RPBE//rev-vdW-DF2 run on atomic Cl on Si-terminated PtSi(011) (b < a < c setting) with 10.1 Pt per nm² preadsorbed, simulation cell of 1.58 nm² in the surface plane (remark: the same calculation in rev-vdW-DF2 missed its lab check on clean surfaces; the surface itself rearranges; an adsorbed state may be short-lived) finished: Ead (negative = bound) = -2.80 eV, ΔE_ads relative to the clean surface (positive = weaker adsorption) = 0.68 eV
r2SCAN+rVV10 run on AlMe2(OiPr) adsorbed on bare GaAs(110), intact molecule, surface coverage 0.74 nm^-2 (remark: this method missed its lab check; counts from the monomer, though the vapour can be largely dimers) finished: energy of adsorption, negative when adsorption is favorable = -1.80 eV
rev-vdW-DF2 run on AlCl3 adsorbed at 8.8 Cl nm⁻² precoverage on the Al-terminated γ-TiAl(110) surface, simulation cell of 1.37 nm² in the surface plane (remark: this method missed its lab check on clean surfaces; the surface itself rearranges; the layer rearranges into a higher form than its reference, and a lower one may exist; an adsorbed state may be short-lived; the layer has a lower arrangement that the search missed; the search may have missed a lower arrangement of the layer; may include a further rebuilding of the surface; the layer is metastable) finished: Ead (negative = bound) = -0.83 eV, ΔE_ads relative to the clean surface (positive = weaker adsorption) = 1.18 eV
RPBE-D3//r2SCAN+rVV10 run on B2H6 adsorbed on fluorinated anatase TiO2(101), with 5.2 terminal F and 5.2 bridging F per nm², coverage 0.86 per nm², intact (remark: not checked against measurements) finished: energy of adsorption, negative when adsorption is favorable = -0.23 eV
ωB97M-V//r2SCAN+rVV10 run on MoO2Cl2 on fluorine-treated hexagonal La2O3(0001), F density 15.0 nm⁻², intact molecule, surface coverage 0.83 nm^-2 (remark: not checked against measurements; one of several forms of this termination; the surface is metastable, as it has a lower form) finished: energy of adsorption, negative when adsorption is favorable = -1.11 eV
r2SCAN+rVV10//rev-vdW-DF2 run on WO2Cl2 on the Si-terminated tetragonal WSi2(112) surface at an initial I coverage of 5.6 atoms/nm², simulation cell of 1.24 nm² in the surface plane (remark: the same calculation in rev-vdW-DF2 missed its lab check on clean surfaces; the surface itself rearranges; the layer rearranges into a lower form than its reference; an adsorbed state may be short-lived; may include a further rebuilding of the surface) finished: Ead (negative = bound) = -1.68 eV
RPBE-D3//r2SCAN+rVV10 run on GaMe3 adsorbed on Si(111), with one F on each top Si atom, intact molecule, surface coverage 0.87 nm^-2 (remark: not checked against measurements; an idealized termination) finished: energy of adsorption, negative when adsorption is favorable = -0.28 eV
ωB97M-V//r2SCAN+rVV10 run on N2H4 adsorbed on amorphous HfO2 with 6.7 F per nm², intact molecule, surface coverage 0.84 nm^-2 (remark: not checked against measurements; one small patch, and a learned potential made the glass; the surface is metastable, as it has a lower form; a bond of the surface opens) finished: energy of adsorption, negative when adsorption is favorable = -1.83 eV